Simulation summary

Calculations on an orthorhombic LaFeO$_3$(100) slab in Pnma (top layer 2 O, then La, from the bulk band edges) with HSE06 yield an E$_{vac}$ − E$_{VBM}$ of 6.50 eV.
With r2SCAN, we obtain for a LiNbO3-type MgSnO$_3$(11-20) slab (top layer O, then 2 O, from the bulk band edges) an E$_{vac}$ − E$_{VBM}$ of 8.29 eV.
Calculations on the (001) surface of Ba3Al2N4 in Pnna (ending in 3 Ba over 2 N, from the bulk band edges) with HSE06 (remark: The ionisation energy lies outside the usual range, so it may be wrong) yield an E$_{vac}$ − E$_{VBM}$ of 1.69 eV.
With r2SCAN, we obtain for a La$_4$Ge$_3$S$_{12}$(10-10) slab in R3c (top layer Ge, then LaS, from the bulk band edges) an E$_{vac}$ − E$_{VBM}$ of 5.44 eV.
With HSE06, we obtain for a MnGa$_2$F$_6$(11-1) slab in C2/c (top layer F (out of GaF$_4$), then Ga, GaF$_3$ (out of GaF$_4$) and F, from the bulk band edges) an E$_{vac}$ − E$_{VBM}$ of 8.05 eV.
With r2SCAN, we obtain for a spinel ZnSc$_2$S$_4$(100) slab (top layer a half layer of Zn, then Sc$_2$S$_4$, from the bulk band edges) an E$_{vac}$ − E$_{VBM}$ of 6.16 eV.
Calculations on a Mg$_2$Te$_3$O$_8$(001) slab in C2/c (top layer O, then Te, from the bulk band edges) with r2SCAN yield an E$_{vac}$ − E$_{VBM}$ of 6.25 eV.
Calculations on an Ag(NH$_3$)Br(001) slab in P2$_1$/m (top layer H, then 2 H, from the bulk band edges) with HSE06 yield an E$_{vac}$ − E$_{VBM}$ of 5.64 eV.
With r2SCAN, we obtain for a BiCuW$_2$O$_8$(010) slab in P-1 (top layer a half layer of BiCu, then O, from the bulk band edges) an E$_{vac}$ − E$_{VBM}$ of 3.82 eV.
Calculations on a Fe$_2$O(SO$_4$)$_2$(110) slab in C2/m (top layer a half layer of O, then O, S, a half layer of O and Fe, from the bulk band edges) with r2SCAN+U yield an E$_{vac}$ − E$_{VBM}$ of 9.04 eV.
Calculations on a C$_2$H$_5$KN$_3$O$_3$PS$_2$(1-10) slab in P-1 (top layer S, then a half layer of H and HN, from the bulk band edges) with r2SCAN+rVV10 yield an E$_{vac}$ − E$_{VBM}$ of 6.15 eV.
With HSE06, we obtain for a MgCd$_2$Te$_3$(010) slab in Cc (top layer MgCdTe$_2$, then Cd$_2$Te$_2$, from the bulk band edges) an E$_{vac}$ − E$_{VBM}$ of 5.93 eV.